## orthorhombic CuNd2KS4 in Cmcm, orthorhombic
r2SCAN+rVV10 results
density: 4.44 g/cm³
energy above competing phases: -4 meV/atom

## tetragonal ordered Mg0.8Cd0.2Te in I-4, tetragonal
HSE06 results
calculated least direct gap: 2.95 eV

## (21-31) rhombohedral Ni3Mg2Si surface in R-3m, rhombohedral, ISPIN = 1
r²SCAN results
work function: 3.77 eV

## orthorhombic CuSr3Ge2 in Pnma, orthorhombic
r2SCAN+rVV10 results
net magnetic moment: 0.00 μB/atom

## orthorhombic Pd2Sr3O5 in Immm, orthorhombic
HSE06 results
calculated band gap: 1.47 eV

## ThTaN3 in Pnma
HSE06 results
formation energy: -1.57 eV/atom

## rhombohedral InCd3SbTe3 in R3m, rhombohedral
r2SCAN+rVV10 results
density: 5.71 g/cm³
energy above competing phases: 44 meV/atom
cohesive energy: 2.51 eV/atom

## (20-21) hexagonal Zn2Ag3Ba surface in P6/mmm, hexagonal
r2SCAN+rVV10 results
surface energy: 0.93 J/m2

## orthorhombic AlGaAsP in I2_12_12_1, orthorhombic
the study of doping limits (r2SCAN+rVV10, against HSE06's band edges) results
p-type doping limit above the valence-band top: -0.40 eV
n-type doping limit below the conduction-band bottom: -0.294 eV

## Cu2InGaO4 in P-3m1, (11-20) surface
r²SCAN results
surface energy: 0.86 J/m2

## Ga14AlVO24 in P1
r²SCAN results
formation energy: -2.19 eV/atom

## chalcopyrite SnMgP2
r²SCAN results
binding energy of a hydrogen-like donor: 21.5 meV
orbital radius of a hydrogen-like donor: 31.4 Å
static permittivity that screens a point charge: 10.6

## hexagonal MoBa3N3 in P6_3/m, hexagonal, point defect Va_N[0]
r²SCAN results
change of the net moment by a vacancy: 1.04 μB

## Tm2MgTiO6 in P21/c, (010) surface
r²SCAN results
surface energy: 1.50 J/m2

## ZnSn7(SCN)8F8 in Cm
r2SCAN+rVV10 results
density: 3.33 g/cm³
energy above competing phases: 276 meV/atom
cohesive energy: 4.59 eV/atom

## HfTiCu in P4/nmm, (110) surface
r²SCAN results
work function: 3.97 eV

## LiCe3S6 in Cmc21
r2SCAN+rVV10 results
formation energy: -2.05 eV/atom

## perovskite bismuth indate in Pna2_1, orthorhombic
r²SCAN results
density: 8.72 g/cm³
energy above competing phases: 28 meV/atom
cohesive energy: 4.16 eV/atom

## tetragonal La5PSe4 in I4/mmm, tetragonal
r2SCAN+rVV10 results
volume: 28.0 Å³/atom

## LaGaOS2 in Pbcm
r²SCAN results
net magnetic moment: 0.00 μB/atom

## Td-niobium iridium tetratelluride
r2SCAN+rVV10 results
net magnetic moment: 0.00 μB/atom

## Ra3Ga5 in P63/mmc
r²SCAN results
net magnetic moment: 0.00 μB/atom

## V8N in P42/mnm
r2SCAN+rVV10 results
bulk modulus: 219 GPa

## rhombohedral HoH2I in R-3m, rhombohedral
HSE06 results
remark: 4f levels left out
calculated least direct gap: 2.71 eV
calculated band gap with spin-orbit coupling: 2.25 eV